crystal & space group & method & enthalpy of formation [eV per atom] \\
\hline
tetragonal Ti2Pt2NiCuAl2 & P-4m2 & PBEsol & -0.76 \\
orthorhombic HfNb3C2N2 & Pmmm & PET-MAD-S 1.6 (machine-learned potential) & -1.08 \\